First-principles data

rock-salt BaS (space group Fm-3m), (110) surface, 13.3 Å film / DFT-LDA / surface energy: 0.79 J/m2
Al<sub>2</sub>Cu, (110) surface slab, thickness ~8 Å, Sn replacing the outermost Al atoms / DFT (PBE) / mean distance to the nearest neighbour: 2.508 Å / height between the outermost atoms: 6.717 Å / distance from a replaced site to the nearest atom of the rest of the film: 2.559 Å